We ran BLYP on gamma-CuI and found that its a is 6.251 Å. As measured, it has a = 6.043 Å (sphalerite, 298 K). When baghdadite (Ca$_3$O$_9$Si$_2$Zr) is calculated with revPBE, the a is 7.492 Å, the unit-cell parameter b is 10.392 Å, the cell length c is 10.598 Å and the ∠(a, c) is 91.28 °.